{"compound": "H at an interstitial site in amorphous In-Si oxide (In:Si = 5:1 at. ratio)", "system": "q = +1, O–H group with O–In = 2.16, 2.17, 2.45 Å and H···O = 1.78 Å to the next O", "method": "DFT-r2SCAN", "remark": "a learned potential made the glass; this method's wavenumbers just missed their lab check", "harmonic O-H stretching frequency [cm^-1]": 3292, "O-H bond length [Å]": 0.988, "Bader charge of the hydrogen atom [e]": 0.61}
{"compound": "amorphous SiO2 with a surface F coverage of 4.1 nm⁻²", "system": "etch step (*O)3SiF + HF(g) → (*O)2SiF2 + *OH (HF breaking the Si-O back bond), at the silicon atom that originally has one 1.56 Å Si-F bond and 1.61, 1.62 and 1.64 Å Si-O bonds, losing the 1.64 Å bond, 1.45 nm² per cell", "method": "r2SCAN+rVV10", "remark": "one patch of a glass that a learned potential made; one site of one small amorphous model; the surface is metastable, as it has a lower form", "Si-F distance at the transition state (a bond that the reaction forms) [Å]": 1.87, "O-H distance at the transition state (a bond that the reaction forms) [Å]": 1.15, "scissile F–H bond length in the transition structure [Å]": 1.20, "scissile Si–O bond length in the transition structure [Å]": 1.81, "lower bound on the imaginary frequency of the transition state [cm^-1]": 649}
{"compound": "MoP", "space_group": "No. 187", "system": "freestanding 1.11-nm-thick (0001)-oriented thin film, ordered array of 5.5 chlorine adatoms per nm² on the upper face of 7 atomic layers ending in molybdenum on both sides", "method": "DFT-r2SCAN", "remark": "this method missed its lab check on elements' work functions", "(Φ_top + Φ_bottom)/2 [eV]": 4.30}
{"compound": "zinc-blende GaAs", "space_group": "F-43m", "system": "Bi on Ga's site, in its lowest form at each charge", "method": "DD-r2SCAN", "charge-state transition level (+/0) referenced to the VBM [eV]": 0.74, "pressure coefficient of the (+1/0) transition level relative to the valence band maximum [meV/GPa]": 11, "pressure derivative of the (+1/0) level depth below the conduction-band minimum [meV/GPa]": 103}
{"compound": "wurtzite CdS", "space_group": "No. 186", "system": "interstitial Pd atom (Pd_{i}), Δμ_i = 0 for all elements, relative to the elemental phases", "method": "r2SCAN+rVV10 with HSE06 band edges", "remark": "a lower state may be missing; not checked against measurements", "formation energy with the Fermi level at midgap [eV]": 1.26, "ground-state defect charge for E_F − E_V = E_g/2 [e]": 0.00}
{"compound": "the first transition state in the aqueous cleavage of the Ti-O bond of Ti(OH)3-OTi(OH)3 (a cluster model of TiO2) by HF", "system": "6 further explicit waters, etchant at 1 mol/L, a path on which the metal first binds the new group; at this point: Ti-F forms", "method": "B3LYP-D4/C-PCM", "internuclear distance of the scissile Ti–O bond to the leaving group [Å]": 1.904, "absolute value of the imaginary frequency [cm^-1]": 76, "length of the partially formed Ti-F bond [Å]": 2.796, "angle between the incoming and leaving groups at the reaction center [degrees]": 77}
{"compound": "near-interface Si dangling bond with three O back-bonds at SiO2/Si-strained Si0.5Ge0.5(001)", "system": "3.6 Å into the amorphous SiO2 from interface 2, total charge 0, reaction: Si-H → bare Si + H on a nearby anion", "method": "r2SCAN + harmonic transition-state theory", "remark": "one path at one site in one model; only H's modes are counted; no tunnelling; the same calculation in HSE06 missed its lab check", "forward-rate isotope ratio, H over D, at T = 125 °C": 2.1, "forward-rate isotope ratio, H over D, at T = 400 °C": 1.7, "KIE (k_H/k_D) of the reverse reaction at 125 °C": 3.8, "KIE (k_H/k_D) of the reverse reaction at 400 °C": 2.4}
{"compound": "hydroxylated monoclinic ZrO2 (-111) facet with 4.5 μ-OH groups per nm²", "system": "C atom (bonded to 3 H and C) of intact adsorbed BuOH, surface coverage 0.75 nm⁻²", "method": "PBEsol ΔSCF on r2SCAN+rVV10 geometries", "remark": "not checked against measurements; a bond of the surface opens", "core-level C 1s binding-energy shift (relative to C bonded to 3 H and C in gaseous BuOH) [eV]": -0.72}
{"compound": "the aqueous cleavage of the Si-N bond of Si(NH2)2(OH)-NHSiH3 (a cluster model of silicon nitride) by H3PO4", "system": "no further explicit waters, etchant at 1 mol/L, associative path", "method": "DLPNO-CCSD(T)/CBS//B3LYP-D4 plus ωB97M-V/SMD solvation", "remark": "this method missed its lab check; the change with temperature is unreliable; probably overstates the barrier, as another protonated group would leave first; ωB97M-V's Si-N barriers are far below those from measured etch rates", "log10 of the reaction rate per bond in 1/s from the Eyring equation at 80 °C with 1 M etchant": 6.2, "log10 of the reaction rate per bond in 1/s from the Eyring equation at 160 °C with 1 M etchant": 7.6}
{"compound": "bare Ni(111)", "system": "ordered monolayer of the phosphonic acid C11H26NO3P (R-PO(OH)2 → RPO3H* + ½ H2, R = 11-aminoundecyl), 3.85 molecules per nm², 1 per cell", "method": "BEEF-vdW on rev-vdW-DF2 geometries", "remark": "not checked against measurements; uncertain by about 0.2 μB", "change in the ferromagnetic slab's spin magnetic moment on monolayer formation [μB per molecule]": 0.2}
{"compound": "Ir(EtCp)(chd) adsorbed on Ir(211) precovered with 1.6 (EtCp) per nm²", "system": "1.82 nm² cell, chd: 1,3-cyclohexadiene", "method": "RPBE//rev-vdW-DF2", "remark": "the same calculation in rev-vdW-DF2 missed its lab check on clean surfaces; an adsorbate's ring lies on the surface, and has nearly left its metal", "E_ad (negative = bound) [eV]": 1.31}
{"compound": "aqueous reaction H2O + H16GeSi9 (SMILES [SiH2]1[SiH]2[SiH2][SiH]3[SiH2][SiH]1[SiH2][GeH]([SiH2]2)[SiH2]3) → H18GeOSi9 (SMILES O[SiH2][SiH]1[SiH2][SiH]2[SiH2][GeH2][SiH2][SiH]([SiH2]1)[SiH2]2)", "system": "un-ionized molecules at 1 M in pure water, without explicit solvation", "method": "PBE0-D3(BJ)/SMD//B3LYP-D4", "remark": "checked against only a few measurements", "free-energy change ΔG from reactants to products at 25 °C [kJ mol⁻¹]": 1.1}
{"compound": "H2* on Al/Rh-terminated RhAl(110) precovered with 13.8 H*/nm²", "system": "1.01 nm² surface supercell", "method": "rev-vdW-DF2", "remark": "a rough estimate, and no saddle", "energy barrier for the molecule to penetrate the adlayer, relative to the gas phase [eV]": 0.20}
{"compound": "O3 on clean Nb(110)", "system": "coverage 0.81 per nm², reacted: split into 3 × O (on Nb), 2 O-O bonds opened", "method": "r2SCAN+rVV10", "shortest adsorbate–surface O–Nb distance [Å]": 2.00}
{"compound": "zinc-blende BAs", "system": "interstitial Ni atom (Ni_{i}), in the energetically most favorable arrangement on its migration route", "method": "DFT-HSE06", "remark": "not checked against measurements", "relaxation volume in charge state 0 [Å³]": 7.8}
{"compound": "Ag adatom on Mo(100)", "method": "DFT-PBEsol", "remark": "the same calculation in r2SCAN+rVV10 missed its lab check on barriers; a lower route may have been missed", "E_a for hopping along the second-fastest diffusion direction [eV]": 0.526}
{"compound": "gas-phase protolytic ligand exchange between SnCl4 and (CH3)2NNH2 forming Sn(CH3N(CH3)NH)Cl3 and HCl", "method": "CCSD(T)//ωB97X-D3(BJ)", "remark": "the same calculation in ωB97M-V missed its lab check on activation energies; the saddle lies below the separated products; its basis overbinds saddles with such heavy atoms, so the barrier is probably too low", "ΔH‡ (298 K, singlet path, vs. separated reactants) [kJ mol⁻¹]": 45.1}
{"compound": "amorphous In-Ga-Zn-O (In:Ga:Zn = 3:2:1)", "system": "In atom (bonded to 6 O; 3.31 Å from the defect) at an O vacancy (charge 0; the missing O was bonded to 1 In, 1 Ga and 1 Zn; nearest metals In at 1.8 Å, Ga at 2.5 Å, Zn at 2.6 Å, Zn at 2.7 Å and In at 3.3 Å)", "method": "LAK on r2SCAN geometries", "remark": "such values missed their lab check, which had only other elements; a learned potential made the glass; it may ionize in a larger cell; the sign means little, as η is near 1", "QCC C_Q for In-115 [MHz]": 177}
{"compound": "gaseous OsI3", "system": "name: osmium triiodide", "method": "G0W0@ωB97X-D3(BJ)//ωB97X-D3(BJ)", "remark": "not checked against measurements", "electron binding energy of occupied level 1, numbered downward from the highest with degenerate levels taken together [eV]": 8.4, "electron binding energy of occupied level 2, numbered downward from the highest with degenerate levels taken together [eV]": 8.5, "electron binding energy of occupied level 3, numbered downward from the highest with degenerate levels taken together [eV]": 8.8, "electron binding energy of occupied level 4, numbered downward from the highest with degenerate levels taken together [eV]": 9.2, "electron binding energy of occupied level 5, numbered downward from the highest with degenerate levels taken together [eV]": 9.4, "electron binding energy of occupied level 6, numbered downward from the highest with degenerate levels taken together [eV]": 9.5}
{"compound": "ScF3(100) slab at its fivefold-coordinated site", "system": "reaction Sc(dmae)2* + F* + Hdmae(g) → Sc(dmae)3* + HF(g) (dmae = 2-dimethylaminoethoxide) at a top Sc atom (originally bonded to 5 F), surface unit cell of 1.62 nm²", "method": "ωB97M-V//r2SCAN+rVV10", "remark": "not checked against measurements; a state may be metastable; crowded by its periodic images; includes a rearrangement of the surface", "ΔE of ligand uptake [eV]": -0.48}
{"compound": "loss of one H atom from adsorbed CH3CH(CH3)CH(CH3)CH3 to the Al/Ru-terminated RuAl(110) surface, leaving CH3CH(CH3)C(CH3)CH3* and H*", "method": "rev-vdW-DF2", "remark": "this method missed its lab check", "transition-state energy relative to the adsorbed reactant [eV]": 0.97, "transition-state energy relative to the gas-phase reactant [eV]": 0.19}
{"compound": "Zn monomer at a close-packed step on Au(100)", "method": "DFT-PBEsol", "total-energy difference, adatom at the base of the step minus adatom on the terrace [eV]": -0.103}
{"compound": "bare rutile TiO2(110)", "system": "ligand transfer O* + MoF6 → O-MoF5* + F*, which hands F to a top Ti atom (originally bonded to 5 O), 1.15 nm² cell", "method": "rev-vdW-DF2//r2SCAN+rVV10", "remark": "not checked against measurements; sensitive to the slab's thickness", "ΔE_rxn (separated reactants → product) [eV]": -1.51, "E_rxn at the lowest-energy site found, separated reactants → product [eV]": -1.76}
{"compound": "gas-phase protolysis ScCp2Cl + N2H4 → Sc(NH2NH)Cp2 + HCl", "method": "ωB97X-D3(BJ)", "entropy of reaction at 298 K and 1 bar [J/(mol K)]": -33.6, "ZPE contribution to the enthalpy of reaction [kJ mol⁻¹]": -13.7}
{"compound": "the reactant complex of the gas-phase oxidative addition Ir(C2H4)(acac) + CH3CH2I → Ir(C2H4)(C2H5)(acac)I", "system": "singlet; acac: acetylacetonate", "method": "ωB97X-D3(BJ)", "ΔS(298 K, 1 bar) relative to separated reactants [J/(mol K)]": -175.7, "Hirshfeld group charge Q of the atoms originating from the first reactant [e]": -0.26}
{"compound": "clean rutile SnO2(110) surface", "system": "reaction Sn* + iPrOH(g) → Sn(OiPr)* + H* (on O) at a top Sn atom (originally bonded to 5 O), surface unit cell of 1.29 nm²", "method": "r2SCAN+rVV10", "remark": "not checked against measurements; a state may be metastable; sensitive to the slab's thickness", "ΔE of ligand uptake [eV]": -2.22}
{"compound": "the reaction Al(C2H5)2(EtCp)* → Al(C2H5)2* + (EtCp)* on Al-terminated Ni2Al3(10-11)", "method": "optB88-vdW//rev-vdW-DF2", "remark": "the same calculation in rev-vdW-DF2 missed its lab check; an adsorbate's ring lies on the surface, and has nearly left its metal", "transition-state energy relative to the adsorbed reactant [eV]": 0.00}
{"compound": "InP(110) surface without adsorbates", "system": "reaction NH3 → NH2* + H* (dissociative adsorption), surface cell area 1.47 nm²", "method": "transition-state theory on RPBE//r2SCAN+rVV10", "remark": "r2SCAN+rVV10 missed its lab check on barriers", "log10 of the gas-surface reaction rate in s⁻¹ per free site at a reactant gas pressure of 1 Torr and 300 °C": -8.5, "log10 of the gas-surface reaction rate in s⁻¹ per free site at a reactant gas pressure of 1 Torr and 400 °C": -6.9, "log10(k/s⁻¹) from the adsorbed state at 100 °C": -12.1, "log10(k/s⁻¹) from the adsorbed state at 200 °C": -7.0, "log10(k/s⁻¹) from the adsorbed state at 300 °C": -3.6, "log10(k/s⁻¹) from the adsorbed state at 400 °C": -1.2}
{"compound": "Pt", "space_group": "No. 225", "system": "(132) surface plane, non-reconstructed, misoriented from the (111) plane", "method": "RPBE on rescaled PBEsol geometries", "remark": "not checked against measurements", "surface energy per unit area [J m-2]": 1.53, "experiment": "Pt (Fm-3m): mean surface energy = 2.28 J/m² (polycrystal)"}
{"compound": "amorphous InGaZnO4", "system": "Ga atom (bonded to 5 O; 3.44 Å from the defect) at an O vacancy holding one H (charge -1; as H on metal; the missing O was bonded to 1 In, 2 Ga and 1 Zn; nearest metals Ga at 1.5 Å, Zn at 1.7 Å, In at 2.4 Å, Ga at 2.5 Å and Ga at 2.9 Å)", "method": "DFT-r2SCAN", "remark": "such values missed their lab check; a learned potential made the glass; it may ionize in a larger cell; metals trap two of the electrons, and in HSE06 such forms are almost never as stable as charge +1; the sign means little, as η is near 1", "⁷¹Ga C_Q [MHz]": -14.7, "asymmetry η_Q of the quadrupole coupling tensor": 0.93}
{"compound": "amorphous In-Ga-Zn-O (In:Ga:Zn = 10:1:1)", "system": "O atom (neighbours Ga at 1.89 Å (which has 4 O), In at 2.19 Å (5 O), In at 2.20 Å (5 O), In at 2.51 Å (6 O)), sample 5, generated by quenching, no defect introduced", "method": "r2SCAN ΔSCF", "remark": "not checked against measurements; a learned potential made the glass", "O 1s core-level shift (CLS) from the mean O binding energy in the pristine film [eV]": 0.29}
{"compound": "rhombohedral LaAlO3", "space_group": "No. 167", "system": "interstitial Au atom (Au_{i})", "method": "r2SCAN with HSE06 band edges", "remark": "a lower state may be missing; spin-orbit coupling matters here, and is left out; less sure for a partly filled d or f shell; r2SCAN misplaces the host's 4f levels; an unsure finite-size correction; a charge may not be stable; the host's gap may be too narrow", "charge-state transition level (3+/2+) referenced to the VBM [eV]": 1.99, "charge-state transition level (3+/2+) under the CBM [eV]": 3.33}